Crystal & Symmetry & Case & Method & Remark & Lowest optical phonon frequency at Γ (imaginary shown as negative) [cm⁻¹] \\
\hline
Bi₂ScInO & No. 123 & - & MACE-MPA-0 (machine-learned potential) & - & -76.17 \\
YZrBi & I4/mmm & on the lattice of ScZrBi & PBEsol & - & 66.49 \\
MgYAlGe₂ & No. 156 & - & HSE06 & - & 114.6 \\
Cu₄SSeTe₂ & No. 156 & biaxially strained by +3% in the (10-10) plane & PBEsol & - & 35.76 \\
Al₇P₂As₃Sb₂ & No. 160 & - & PET-MAD-S 1.6 (machine-learned potential) & - & 36.94 \\
VPd2 & Immm & -2.4% uniaxial strain along [001], other dimensions held & MEAM (force field) & - & 143.2 \\
tetragonal lead titanium oxide & - & +4.5% shear deformation between [110] and [001] & r2SCAN & - & 100.1 \\
HfMo₂O₈ (hafnium molybdate) & No. 164 & - & vdW-DF & doubtful: it relaxed to a cell whose proportions differ from the given one's by over 8% & -29.25 \\